rev-vdW-DF2//r2SCAN+rVV10 gives RuCpEt(CO)2 adsorbed on amorphous SiO2 with 4.1 OH per nm² (coverage 0.69 per nm², intact) (remark: the same calculation in r2SCAN+rVV10 missed its lab check; one small patch, and a learned potential made the glass; the surface is metastable, as it has a lower form) an adsorption energy E_ads (negative = exothermic) of -0.85 eV.

rev-vdW-DF2 gives Zr(OEt)4 adsorbed on bare Cu(111) (coverage 0.67 per nm², intact) (remark: the same calculation in r2SCAN+rVV10 missed its lab check; counts from the monomer, though the vapour can be largely dimers) an adsorption energy E_ads (negative = exothermic) of -1.31 eV.

r2SCAN+rVV10 gives CF2 adsorbed on fluorinated bixbyite In2O3(111), with 3.4 bridging F per nm² (coverage 0.56 per nm², intact) (remark: not checked against measurements; electrons probably enter the slab's conduction band, so it's sensitive to the cell and method; at best metastable, as a reacted form is lower in r2SCAN+rVV10; a bond of the surface opens) an adsorption energy E_ads (negative = exothermic) of -2.65 eV.

CCSD(T)-corrected RPA+rSE//r2SCAN+rVV10 gives H2S adsorbed on diamond(100)-(2×1), with one H on each dimer atom (coverage 0.99 per nm², intact) (remark: not checked against measurements) an adsorption energy E_ads (negative = exothermic) of -0.15 eV.

ωB97M-V//r2SCAN+rVV10 predicts that Si(OEt)4 adsorbed on fluorinated wurtzite ZnO(10-10), with 11.9 F per nm² (coverage 0.50 per nm², intact) (remark: not checked against measurements; the surface is metastable, as it has a lower form; a bond of the surface opens) has an adsorption energy E_ads (negative = exothermic) of -1.91 eV.

RPBE-D3//r2SCAN+rVV10 gives acetylacetone (enol) adsorbed on bare anatase TiO2(101) (coverage 0.86 per nm², intact) an adsorption energy E_ads (negative = exothermic) of -0.94 eV.

r2SCAN+rVV10 predicts that acetylacetone (enol) adsorbed on Si(100)-(2×1), with one F on each dimer atom (coverage 0.85 per nm², intact) (remark: not checked against measurements) has an adsorption energy E_ads (negative = exothermic) of -0.77 eV.

ωB97M-V//r2SCAN+rVV10 gives SiH₂/α-Al₂O₃(0001) (clean surface) (coverage 0.73 per nm², intact) (remark: not checked against measurements; at best metastable, as a reacted form is lower in r2SCAN+rVV10) an adsorption energy E_ads (negative = exothermic) of -2.24 eV.

optB88-vdW//rev-vdW-DF2 gives Al(acac)Cl2 adsorbed on Al/Co-terminated CoAl(110) (acac: acetylacetonate) (remark: the same calculation in rev-vdW-DF2 missed its lab check) an E_ads (negative if bound) of -2.00 eV and a ΔE_form, energy zero set by solid Al and CH₄, H₂O, HCl and H₂ gases of -1.33 eV.

optB88-vdW//rev-vdW-DF2 gives CH₄ adsorbed on the Mo/N-terminated (001) surface of β-Mo₂N (remark: the same calculation in rev-vdW-DF2 missed its lab check) an E_ads (negative if bound) of -0.24 eV.

rev-vdW-DF2 predicts that O₂ adsorbed on the Ru (0001) facet (remark: this method missed its lab check; some starts fell apart, so it may be short-lived) has an E_ads (negative if bound) of -1.00 eV and a formation energy referenced to gas-phase H₂O and H₂ of 3.85 eV.

vdW-DF2 gives MoCl5 adsorbed on bare TiN(100) (coverage 0.86 per nm², intact) (remark: the same calculation in r2SCAN+rVV10 missed its lab check) an adsorption energy E_ads (negative = exothermic) of -5.15 eV.